Calculated properties

Calculations on CaFeO3 in P21/c with HSE06 hybrid DFT yield a theoretical least direct gap of 0.68 eV.